Relaxed structures from a DFT study of an O vacancy near the interface of SiO2 on the polar faces of 4H-SiC

They can include metastable forms and reference structures, such as a clean host or a free molecule. Learned potentials proposed many of the starting structures, and made any amorphous part.

A reaction's end (C91H9O62Si120, net moment 1 μB), relaxed in r2SCAN:
282
Lattice="11.0972 0 0 -0.4268 11.089 0 -0.8096 0.6209 25.9901" pbc="T T T"
C 4.088 4.645 0.491
C 4.97 1.642 0.631
C 3.197 7.639 0.613
C 7.992 1.06 0.725
C 1.002 5.32 0.717
C 6.186 6.875 0.692
C 8.305 9.042 0.695
C 2.347 10.578 0.749
C 10.878 0.127 0.757
C 1.914 2.396 0.75
C 10.042 3.071 0.778
C 7.061 3.905 0.771
C 9.214 6.085 0.801
C 0.211 8.305 0.796
C 5.332 9.828 0.778
Si 3.657 2.907 1.219
Si 2.783 5.866 1.161
Si 6.626 2.189 1.342
Si 5.764 5.142 1.286
Si 7.881 7.335 1.345
Si 4.904 8.097 1.325
Si 1.924 8.833 1.332
Si 7.061 10.337 1.262
Si 1.486 0.676 1.373
Si 0.634 3.596 1.374
Si 8.766 4.335 1.381
Si -0.197 6.601 1.429
Si 10.01 9.515 1.371
Si 4.064 11.056 1.355
Si 9.661 1.383 1.486
C 2.775 5.855 3.121
C 6.619 2.164 3.232
C 3.645 2.908 3.154
C 5.752 5.123 3.19
C 7.898 7.331 3.23
C 4.902 8.082 3.212
C 1.929 8.817 3.224
C 7.057 10.325 3.188
C 4.059 11.048 3.236
C 1.491 0.681 3.254
C 9.624 1.402 3.324
C 0.642 3.623 3.255
C 8.759 4.371 3.257
C -0.199 6.584 3.284
C 10.022 9.534 3.255
Si 5.333 3.398 3.839
Si 2.363 4.136 3.815
Si 4.473 6.351 3.821
Si 1.519 7.084 3.847
Si 6.615 8.583 3.834
Si 6.194 0.442 3.86
Si 3.207 1.189 3.85
Si 0.231 1.908 3.915
Si 8.321 2.646 3.888
Si 10.467 4.856 3.889
Si 7.46 5.606 3.853
Si 9.603 7.816 3.886
Si 3.63 9.318 3.859
Si 0.641 10.038 3.874
Si 8.748 10.765 3.896
C 5.331 3.39 5.744
C 2.358 4.134 5.732
C 7.46 5.605 5.749
C 4.475 6.35 5.73
C 1.509 7.083 5.746
C 6.61 8.575 5.738
C 6.189 0.431 5.758
C 3.201 1.181 5.755
C 0.217 1.907 5.793
C 8.315 2.644 5.773
C 10.459 4.86 5.771
C 9.601 7.818 5.771
C 3.627 9.313 5.755
C 0.638 10.038 5.77
C 8.741 10.769 5.78
Si 1.496 0.676 6.4
Si 9.596 1.41 6.395
Si 6.604 2.153 6.389
Si 3.629 2.901 6.382
Si 0.652 3.637 6.386
Si 8.745 4.372 6.383
Si 5.75 5.117 6.371
Si 2.78 5.853 6.379
Si -0.203 6.588 6.377
Si 7.883 7.335 6.372
Si 4.903 8.076 6.372
Si 1.925 8.808 6.385
Si 10.025 9.544 6.4
Si 7.032 10.289 6.4
Si 4.053 11.035 6.388
C 1.487 0.676 8.29
C 9.588 1.409 8.274
C 6.597 2.145 8.281
C 3.624 2.892 8.278
C 0.649 3.634 8.269
C 8.745 4.368 8.264
C 5.747 5.114 8.264
C 2.774 5.851 8.276
C -0.206 6.592 8.259
C 7.876 7.336 8.253
C 4.899 8.073 8.269
C 1.921 8.808 8.275
C 10.019 9.549 8.286
C 7.026 10.289 8.295
C 4.046 11.029 8.286
Si 7.886 0.926 8.929
Si 4.891 1.66 8.94
Si 1.921 2.404 8.919
Si 10.04 3.126 8.885
Si 7.025 3.873 8.884
Si 4.043 4.612 8.916
Si 1.067 5.355 8.909
Si 9.169 6.112 8.859
Si 6.173 6.84 8.902
Si 3.199 7.575 8.917
Si 0.211 8.319 8.898
Si 8.305 9.051 8.915
Si 5.317 9.793 8.929
Si 2.342 10.533 8.918
Si -0.657 11.28 8.919
C 9.168 6.116 10.721
C 7.882 0.927 10.84
C 1.917 2.402 10.816
C 10.048 3.117 10.765
C 7.028 3.865 10.76
C 4.038 4.605 10.818
C 1.065 5.351 10.812
C 6.164 6.836 10.801
C 3.197 7.577 10.826
C 0.205 8.322 10.78
C 8.296 9.044 10.814
C 5.31 9.792 10.838
C 2.33 10.534 10.81
C -0.671 11.288 10.816
C 4.881 1.654 10.863
Si 8.766 4.375 11.272
Si 1.472 0.68 11.424
Si 0.636 3.619 11.448
Si 5.759 5.096 11.399
Si -0.233 6.593 11.375
Si 7.877 7.297 11.42
Si 1.904 8.813 11.428
Si 10.014 9.551 11.405
Si 9.582 1.439 11.486
Si 6.598 2.16 11.46
Si 3.6 2.894 11.498
Si 2.773 5.849 11.453
Si 4.899 8.069 11.481
Si 7.02 10.283 11.455
Si 4.02 11.006 11.495
C 8.815 4.379 13.058
C -0.239 6.591 13.241
C 1.459 0.677 13.286
C 5.767 5.074 13.26
C 7.878 7.257 13.325
C 1.885 8.817 13.308
C 10.004 9.557 13.272
C 7.01 10.283 13.343
C 6.577 2.161 13.367
C 0.631 3.613 13.367
C 2.786 5.865 13.358
C 4.906 8.062 13.431
C 4.003 10.982 13.427
C 9.559 1.467 13.484
C 3.571 2.9 13.457
Si 9.594 7.806 13.847
Si 10.423 4.872 13.851
Si 7.528 5.426 13.877
Si 4.538 6.302 13.935
Si 1.439 7.097 13.889
Si 0.602 10.045 13.902
Si 8.72 10.778 13.945
Si 6.149 0.424 13.976
Si 3.139 1.138 14.005
Si 0.219 1.885 14.016
Si 8.252 2.85 13.958
Si 5.308 3.401 13.967
Si 2.279 4.189 14.036
Si 6.647 8.532 13.98
Si 3.546 9.226 14.076
C 7.877 4.177 15.303
H 10.32 4.911 15.33
H 1.247 7.136 15.334
O 9.534 7.932 15.479
O 6.049 0.437 15.595
O 2.913 0.995 15.643
O 5.322 3.583 15.612
O 4.779 6.16 15.567
O 6.971 8.564 15.613
O 0.629 10.196 15.551
O 8.728 10.512 15.573
O 0.415 1.659 15.682
O 2.024 4.476 15.653
O 3.295 8.962 15.703
Si 8.477 8.997 16.12
Si 1.48 0.512 16.278
H 7.942 4.228 16.379
Si 5.122 4.9 16.541
H 10.371 1.762 17.08
Si 2.353 5.148 17.102
O 2.4 6.765 17.103
Si 6.185 0.742 17.163
Si 3.041 8.259 17.171
O 7.395 1.796 17.339
O 3.83 4.611 17.47
O 6.223 5.241 17.675
O 8.741 8.957 17.68
O 4.84 1.431 17.76
O 4.524 8.175 17.824
O 9.974 1.521 17.93
O 6.053 10.407 17.888
O 1.078 11.408 17.891
O 2.031 9.074 18.162
O 1.43 4.59 18.311
Si 8.576 2.153 18.383
O 8.7 3.776 18.517
O 8.884 6.479 18.723
Si 5.556 9.078 18.678
Si 8.417 8.018 18.945
Si 4.473 2.192 19.146
Si 1.305 10.245 19.07
O 2.905 2.575 19.213
O 6.81 8.16 19.152
Si 5.822 5.008 19.271
O 5.402 3.46 19.441
Si 8.651 5.068 19.499
Si 1.824 3.695 19.622
H 4.797 5.932 19.747
O 8.152 1.443 19.773
O 4.759 9.56 19.982
O 7.173 5.188 20.147
O 9.3 8.639 20.133
O 0.468 3.003 20.175
O 4.835 1.151 20.318
O 2.382 10.619 20.276
Si -0.726 9.766 20.618
O 9.743 4.863 20.668
Si 3.965 10.745 20.712
O 2.419 4.608 20.854
O 9.445 11.026 21.134
Si 8.739 1.113 21.236
Si -0.55 3.602 21.3
O 9.511 2.454 21.741
O 1.089 6.677 21.723
O -0.044 9.063 21.936
O 7.429 0.793 22.172
Si 1.661 5.221 22.159
O 4.522 10.649 22.236
O 0.399 4.218 22.486
Si 0.265 7.676 22.697
Si 5.661 11.496 23.043
O 10.016 6.875 23.187
O 2.554 5.473 23.487
O 5.279 1.584 23.781
O 1.202 7.937 23.999
O 8.884 4.504 24.092
O 4.183 3.712 24.224
O 9.803 2.065 24.321
O 5.1 6.013 24.296
O 3.976 8.213 24.261
O 6.714 8.258 24.274
O 2.418 10.139 24.331
O 8.738 10.404 24.324
O 6.18 10.659 24.314
O 0.032 11.27 24.326
O 2.675 1.599 24.35
Si 9.639 5.932 24.449
Si 3.71 5.18 24.592
Si 4.139 2.208 24.726
Si 5.353 7.531 24.813
Si 2.478 8.583 24.752
Si 7.35 9.686 24.832
Si 1.534 11.346 24.896
Si 9.663 11.654 24.883
Si 8.832 3.16 25.037
O 7.477 2.171 25.315
O -0.052 5.703 25.271
O 8.594 6.803 25.344
H 1.02 3.026 25.645
H 6.28 4.511 25.667
H -0.622 8.877 25.69
H 4.489 10.458 25.676

A reaction's end (C91H9O62Si120, net moment 1 μB), relaxed in r2SCAN:
282
Lattice="11.0972 0 0 -0.4268 11.089 0 -0.8096 0.6209 25.9901" pbc="T T T"
C 4.042 4.643 0.51
C 3.157 7.636 0.635
C 7.938 1.048 0.738
C 4.899 1.65 0.67
C 0.955 5.307 0.73
C 6.14 6.869 0.704
C 8.252 9.035 0.703
C 10.833 0.12 0.77
C 1.866 2.391 0.769
C 9.994 3.057 0.784
C 7.014 3.896 0.779
C 9.165 6.071 0.819
C 0.166 8.295 0.805
C 5.288 9.827 0.781
C 2.297 10.564 0.766
Si 2.738 5.862 1.172
Si 3.601 2.912 1.251
Si 5.721 5.136 1.296
Si 4.863 8.095 1.335
Si 1.879 8.824 1.348
Si 7.016 10.329 1.273
Si 1.441 0.669 1.385
Si 6.575 2.183 1.351
Si 0.586 3.586 1.386
Si 8.72 4.322 1.392
Si -0.242 6.591 1.435
Si 7.836 7.328 1.353
Si 9.964 9.505 1.376
Si 4.013 11.049 1.367
Si 9.614 1.372 1.496
C 2.74 5.849 3.127
C 6.583 2.157 3.238
C 3.606 2.907 3.173
C 5.718 5.117 3.197
C 7.866 7.324 3.235
C 4.869 8.079 3.219
C 1.895 8.81 3.236
C 7.024 10.318 3.193
C 4.024 11.04 3.245
C 1.458 0.674 3.264
C 9.591 1.394 3.331
C 0.607 3.615 3.265
C 8.725 4.36 3.265
C -0.231 6.576 3.289
C 9.989 9.526 3.259
Si 5.3 3.393 3.846
Si 2.329 4.133 3.825
Si 4.44 6.347 3.824
Si 6.584 8.576 3.838
Si 6.162 0.434 3.862
Si 3.175 1.184 3.86
Si 0.2 1.901 3.922
Si 8.288 2.637 3.892
Si 10.435 4.849 3.893
Si 7.429 5.599 3.855
Si 1.488 7.077 3.852
Si 9.574 7.809 3.888
Si 3.598 9.311 3.867
Si 0.609 10.031 3.881
Si 8.717 10.756 3.899
C 5.311 3.385 5.746
C 2.34 4.13 5.737
C 7.44 5.6 5.747
C 4.452 6.347 5.729
C 1.491 7.077 5.749
C 6.589 8.569 5.737
C 6.168 0.421 5.755
C 3.182 1.177 5.762
C 0.198 1.902 5.797
C 8.295 2.636 5.772
C 10.441 4.854 5.772
C 9.584 7.811 5.771
C 3.606 9.307 5.761
C 0.619 10.034 5.776
C 8.723 10.759 5.78
Si 1.48 0.673 6.406
Si 9.578 1.399 6.389
Si 6.585 2.142 6.38
Si 3.611 2.897 6.388
Si 0.638 3.633 6.384
Si 8.727 4.365 6.375
Si 5.729 5.114 6.362
Si 2.761 5.848 6.384
Si -0.217 6.582 6.374
Si 7.865 7.331 6.364
Si 4.884 8.071 6.372
Si 1.906 8.802 6.391
Si 10.01 9.536 6.401
Si 7.015 10.282 6.396
Si 4.036 11.03 6.392
C 5.733 5.114 8.245
C 7.871 7.336 8.24
C 1.485 0.675 8.295
C 9.583 1.396 8.262
C 6.588 2.131 8.262
C 3.619 2.89 8.287
C 0.65 3.633 8.263
C 8.738 4.362 8.253
C 2.765 5.846 8.282
C -0.206 6.586 8.25
C 4.894 8.068 8.266
C 1.913 8.802 8.281
C 10.018 9.54 8.286
C 7.022 10.284 8.288
C 4.041 11.026 8.288
Si 7.001 3.862 8.842
Si 9.171 6.118 8.833
Si 7.882 0.922 8.919
Si 4.89 1.657 8.94
Si 1.917 2.406 8.929
Si 10.046 3.111 8.857
Si 4.041 4.613 8.92
Si 1.06 5.351 8.916
Si 6.174 6.834 8.888
Si 3.196 7.57 8.917
Si 0.205 8.305 8.906
Si 8.304 9.05 8.908
Si 5.317 9.789 8.922
Si 2.339 10.528 8.918
Si -0.657 11.27 8.914
C 10.065 3.098 10.718
C 7.001 3.851 10.693
C 9.178 6.122 10.683
C 7.892 0.925 10.83
C 1.92 2.413 10.836
C 4.052 4.613 10.828
C 1.065 5.346 10.827
C 6.185 6.829 10.781
C 3.208 7.57 10.821
C 0.207 8.298 10.797
C 8.31 9.048 10.804
C 5.325 9.787 10.824
C 2.341 10.528 10.807
C -0.655 11.277 10.806
C 4.894 1.656 10.868
Si 8.747 4.358 11.113
Si 1.486 0.678 11.417
Si 5.787 5.094 11.393
Si -0.241 6.565 11.41
Si 7.898 7.301 11.396
Si 1.913 8.802 11.421
Si 10.028 9.545 11.407
Si 7.035 10.283 11.447
Si 9.601 1.429 11.461
Si 6.621 2.166 11.456
Si 3.615 2.905 11.505
Si 0.618 3.625 11.466
Si 2.78 5.848 11.46
Si 4.924 8.058 11.453
Si 4.04 11.004 11.478
C 8.759 4.341 12.838
C 1.496 0.678 13.275
C 5.837 5.079 13.273
C -0.261 6.537 13.316
C 7.924 7.272 13.294
C 1.906 8.798 13.295
C 10.039 9.559 13.278
C 7.042 10.283 13.337
C 9.603 1.455 13.44
C 6.64 2.177 13.388
C 0.584 3.628 13.423
C 2.805 5.862 13.367
C 4.955 8.047 13.38
C 4.046 10.985 13.398
C 3.602 2.922 13.47
Si 7.656 5.44 13.811
Si 8.375 2.881 13.894
Si 10.215 4.795 13.869
Si 4.579 6.298 13.922
Si 1.447 7.078 13.911
Si 9.618 7.817 13.865
Si 0.645 10.043 13.893
Si 8.751 10.78 13.942
Si 6.192 0.432 13.976
Si 3.185 1.146 13.968
Si 0.244 1.874 14.005
Si 5.37 3.412 13.966
Si 6.687 8.529 13.967
Si 3.605 9.212 13.991
Si 2.267 4.199 14.052
C 8.736 4.408 15.163
H 1.298 7.163 15.36
O 9.556 7.951 15.497
O 0.709 10.202 15.541
O 6.086 0.448 15.595
O 2.98 1.026 15.6
O 5.546 3.619 15.597
O 4.821 6.156 15.555
O 7.008 8.572 15.603
O 3.47 8.894 15.594
O 8.757 10.526 15.575
O 0.444 1.652 15.668
O 2.013 4.496 15.669
Si 8.504 9.015 16.145
Si 1.553 0.542 16.225
H 8.715 4.446 16.25
Si 5.217 4.904 16.524
Si 3.298 8.201 17.05
H 10.397 1.744 17.15
Si 2.439 5.143 17.102
O 2.543 6.761 17.102
Si 6.227 0.774 17.159
O 7.449 1.815 17.345
O 3.908 4.545 17.406
O 4.88 1.49 17.732
O 6.298 5.27 17.664
O 4.76 8.095 17.722
O 8.774 8.98 17.713
O 1.234 11.49 17.828
O 6.089 10.442 17.9
O 10.005 1.528 18.007
O 2.454 9.21 17.962
O 1.519 4.626 18.329
Si 8.599 2.177 18.424
O 8.738 3.801 18.546
O 8.965 6.526 18.748
Si 5.63 9.08 18.659
Si 1.603 10.246 18.84
Si 8.453 8.049 18.992
Si 4.539 2.231 19.139
O 6.853 8.167 19.182
O 2.983 2.641 19.289
Si 5.884 5.037 19.257
H 0.361 9.603 19.261
O 5.491 3.482 19.436
Si 8.701 5.11 19.508
Si 1.875 3.748 19.661
H 4.827 5.937 19.707
O 8.135 1.484 19.815
O 4.772 9.532 19.939
O 7.219 5.249 20.147
O 0.515 3.046 20.196
O 2.443 10.649 20.191
O 4.923 1.144 20.261
O 9.184 8.661 20.279
O 9.784 4.901 20.68
Si 4.013 10.752 20.659
O 2.412 4.71 20.881
Si 9.961 9.874 21.039
Si -0.526 3.63 21.308
Si 8.527 1.26 21.363
O 8.856 10.935 21.61
O 9.521 2.492 21.739
O 1.021 6.757 21.775
O 7.165 1.2 22.247
Si 1.628 5.3 22.182
O -0.306 9.095 22.215
O 4.497 10.673 22.205
O 0.403 4.251 22.506
Si 0.158 7.673 22.8
Si 5.547 11.562 23.083
O 9.941 6.799 23.216
O 2.518 5.546 23.512
O 5.109 1.507 23.926
O 8.813 4.46 24.1
O 1.123 7.923 24.085
O 4.077 3.708 24.228
O 9.732 2.027 24.32
O 5.061 5.998 24.318
O 3.921 8.199 24.277
O 6.66 8.248 24.288
O 2.37 10.137 24.34
O 6.177 10.66 24.25
O -0.027 11.235 24.34
O 2.538 1.625 24.403
O 8.707 10.359 24.372
Si 9.57 5.875 24.48
Si 3.657 5.19 24.612
Si 3.996 2.227 24.794
Si 5.302 7.521 24.827
Si 2.427 8.58 24.779
Si 7.298 9.675 24.835
Si 1.467 11.328 24.915
Si 9.611 11.627 24.899
Si 8.772 3.125 25.048
O 7.414 2.152 25.329
O -0.111 5.662 25.291
O 8.528 6.762 25.361
H 0.979 3.023 25.664
H 6.237 4.503 25.674
H -0.659 8.87 25.7
H 4.448 10.463 25.678

A reaction's end (C91H9O62Si120, net moment 1 μB), relaxed in r2SCAN:
282
Lattice="11.0972 0 0 -0.4268 11.089 0 -0.8096 0.6209 25.9901" pbc="T T T"
C 4.079 4.637 0.492
C 4.959 1.634 0.627
C 3.187 7.63 0.61
C 7.982 1.052 0.718
C 1.904 2.386 0.745
C 0.992 5.311 0.711
C 6.174 6.867 0.691
C 8.296 9.034 0.689
C 2.337 10.569 0.744
C 10.869 0.119 0.751
C 10.033 3.062 0.772
C 7.05 3.897 0.766
C 9.204 6.077 0.795
C 0.201 8.296 0.79
C 5.322 9.819 0.772
Si 3.647 2.898 1.215
Si 2.772 5.858 1.157
Si 6.615 2.18 1.336
Si 5.754 5.134 1.284
Si 7.871 7.327 1.338
Si 4.893 8.089 1.321
Si 1.913 8.825 1.328
Si 7.051 10.328 1.255
Si 4.053 11.048 1.349
Si 1.477 0.667 1.368
Si 0.624 3.587 1.368
Si 8.755 4.327 1.373
Si -0.207 6.592 1.423
Si 10 9.506 1.365
Si 9.652 1.374 1.479
C 3.633 2.899 3.149
C 2.763 5.846 3.115
C 1.481 0.671 3.25
C 6.607 2.154 3.225
C 0.632 3.613 3.249
C 8.748 4.361 3.249
C 5.739 5.114 3.186
C 7.888 7.322 3.223
C 4.889 8.074 3.207
C 1.917 8.809 3.22
C 10.012 9.524 3.248
C 7.046 10.316 3.179
C 4.047 11.039 3.23
C 9.614 1.392 3.317
C -0.209 6.575 3.278
Si 3.196 1.181 3.847
Si 5.32 3.388 3.833
Si 2.353 4.127 3.81
Si 7.449 5.597 3.845
Si 4.459 6.343 3.815
Si 1.508 7.075 3.842
Si 6.602 8.574 3.826
Si 6.182 0.432 3.851
Si 0.221 1.899 3.91
Si 8.31 2.636 3.879
Si 10.457 4.847 3.882
Si 9.592 7.807 3.879
Si 3.617 9.309 3.856
Si 0.63 10.029 3.871
Si 8.737 10.754 3.888
C 6.175 0.418 5.747
C 5.318 3.381 5.737
C 2.349 4.125 5.727
C 7.447 5.596 5.739
C 4.459 6.343 5.723
C 1.499 7.074 5.741
C 6.595 8.566 5.729
C 3.19 1.173 5.753
C 0.206 1.898 5.787
C 8.302 2.632 5.762
C 10.449 4.849 5.763
C 9.59 7.807 5.764
C 3.613 9.305 5.753
C 0.627 10.03 5.768
C 8.729 10.756 5.771
Si 1.486 0.669 6.4
Si 9.583 1.396 6.382
Si 6.59 2.138 6.373
Si 3.617 2.892 6.383
Si 0.645 3.628 6.377
Si 8.732 4.361 6.368
Si 5.733 5.111 6.357
Si 2.767 5.844 6.379
Si -0.212 6.578 6.368
Si 7.869 7.327 6.358
Si 4.889 8.067 6.367
Si 1.912 8.799 6.386
Si 10.015 9.532 6.394
Si 7.019 10.278 6.39
Si 4.041 11.027 6.387
C 8.73 4.357 8.247
C 5.725 5.11 8.244
C -0.213 6.581 8.246
C 7.86 7.331 8.236
C 1.479 0.669 8.292
C 9.576 1.391 8.256
C 6.579 2.127 8.259
C 3.612 2.884 8.287
C 0.644 3.626 8.259
C 2.759 5.84 8.281
C 4.884 8.064 8.265
C 1.906 8.797 8.28
C 10.011 9.535 8.281
C 7.012 10.279 8.285
C 4.032 11.02 8.287
Si 6.99 3.857 8.841
Si 9.16 6.113 8.829
Si 7.872 0.918 8.916
Si 4.88 1.65 8.944
Si 1.908 2.399 8.93
Si 10.038 3.106 8.853
Si 4.031 4.606 8.923
Si 1.051 5.344 8.914
Si 6.16 6.83 8.891
Si 3.186 7.565 8.92
Si 0.197 8.3 8.904
Si 8.294 9.045 8.903
Si 5.304 9.783 8.925
Si 2.329 10.522 8.922
Si -0.665 11.266 8.91
C 10.044 3.094 10.716
C 6.976 3.846 10.694
C 9.154 6.116 10.679
C 7.87 0.921 10.828
C 1.899 2.404 10.842
C 4.028 4.602 10.835
C 1.044 5.338 10.827
C 6.154 6.827 10.791
C 3.183 7.564 10.829
C 0.187 8.292 10.796
C 8.286 9.043 10.798
C 5.297 9.782 10.834
C 2.318 10.52 10.815
C -0.675 11.272 10.804
C 4.871 1.646 10.88
Si 8.724 4.352 11.112
Si 1.463 0.67 11.428
Si 5.761 5.088 11.401
Si -0.266 6.557 11.405
Si 7.871 7.296 11.392
Si 1.888 8.795 11.435
Si 10.004 9.539 11.399
Si 7.009 10.277 11.443
Si 9.579 1.424 11.457
Si 6.597 2.161 11.461
Si 3.59 2.893 11.52
Si 0.595 3.616 11.469
Si 2.755 5.839 11.466
Si 4.887 8.058 11.476
Si 4.009 10.995 11.5
C 8.726 4.334 12.837
C 1.46 0.666 13.291
C 5.8 5.074 13.284
C -0.298 6.527 13.308
C 7.883 7.266 13.288
C 1.864 8.789 13.315
C 9.999 9.552 13.267
C 7.002 10.276 13.33
C 9.57 1.449 13.436
C 6.606 2.171 13.398
C 0.55 3.616 13.429
C 2.769 5.851 13.374
C 4.896 8.05 13.426
C 3.999 10.975 13.431
C 3.565 2.907 13.498
Si 7.621 5.433 13.81
Si 9.579 7.808 13.848
Si 8.341 2.874 13.895
Si 10.181 4.787 13.867
Si 4.539 6.292 13.941
Si 1.406 7.064 13.915
Si 0.595 10.032 13.904
Si 8.711 10.776 13.925
Si 6.153 0.422 13.981
Si 3.136 1.131 14.016
Si 0.208 1.861 14.018
Si 5.333 3.405 13.983
Si 6.641 8.522 13.964
Si 2.23 4.19 14.063
Si 3.535 9.211 14.075
C 8.705 4.404 15.162
H 1.246 7.134 15.363
O 9.514 7.942 15.478
O 6.047 0.421 15.599
O 5.5 3.618 15.616
O 4.776 6.155 15.572
O 6.959 8.563 15.597
O 0.622 10.175 15.554
O 8.711 10.524 15.557
O 2.902 0.981 15.653
O 0.394 1.629 15.683
O 1.965 4.49 15.678
O 3.291 8.954 15.703
Si 8.459 9.011 16.111
H 8.684 4.446 16.249
Si 1.469 0.493 16.281
Si 5.164 4.905 16.541
H 10.372 1.758 17.078
Si 2.377 5.141 17.114
O 2.439 6.756 17.125
Si 6.2 0.754 17.159
Si 3.056 8.26 17.177
O 7.416 1.806 17.313
O 3.852 4.558 17.421
O 4.858 1.456 17.75
O 6.244 5.27 17.683
O 8.727 8.974 17.671
O 4.544 8.193 17.816
O 9.985 1.54 17.939
O 6.067 10.427 17.903
O 1.072 11.399 17.894
O 2.043 9.072 18.17
O 1.467 4.601 18.339
Si 8.58 2.166 18.377
O 8.698 3.786 18.523
O 8.892 6.488 18.713
Si 5.568 9.092 18.681
Si 8.424 8.027 18.934
Si 4.495 2.203 19.144
Si 1.311 10.243 19.074
O 2.925 2.577 19.23
O 6.818 8.166 19.154
Si 5.839 5.023 19.276
O 5.421 3.473 19.442
Si 8.66 5.081 19.499
Si 1.846 3.695 19.644
H 4.8 5.937 19.741
O 8.146 1.448 19.762
O 4.76 9.558 19.983
O 9.317 8.644 20.115
O 0.483 3.006 20.184
O 7.186 5.21 20.157
O 4.862 1.15 20.303
O 2.39 10.632 20.274
Si -0.721 9.774 20.617
O 9.759 4.875 20.661
Si 3.973 10.752 20.707
O 2.433 4.604 20.88
O 9.441 11.032 21.127
Si 8.735 1.121 21.227
Si -0.545 3.608 21.297
O 9.51 2.463 21.727
O 1.085 6.678 21.725
H 7.116 9.074 21.789
O -0.052 9.064 21.939
O 7.427 0.818 22.172
Si 1.658 5.225 22.17
O 4.521 10.659 22.233
O 0.395 4.221 22.491
Si 0.254 7.674 22.695
Si 5.663 11.501 23.04
O 10.006 6.87 23.181
O 2.541 5.482 23.503
O 5.276 1.584 23.783
O 1.186 7.934 24.001
O 8.875 4.496 24.085
O 4.164 3.706 24.218
O 2.667 1.589 24.344
O 9.793 2.055 24.312
O 5.092 6.003 24.297
O 3.965 8.202 24.257
O 6.703 8.248 24.28
O 2.412 10.131 24.327
O 8.733 10.393 24.319
O 6.178 10.655 24.307
O 0.025 11.263 24.319
Si 9.631 5.924 24.442
Si 3.701 5.174 24.597
Si 4.129 2.202 24.722
Si 2.468 8.574 24.749
Si 5.34 7.521 24.814
Si 7.343 9.678 24.826
Si 1.526 11.337 24.891
Si 9.655 11.645 24.877
Si 8.824 3.151 25.03
O 7.469 2.163 25.31
O -0.061 5.695 25.265
O 8.585 6.795 25.338
H 1.01 3.016 25.64
H 6.268 4.504 25.661
H -0.631 8.868 25.685
H 4.478 10.449 25.669
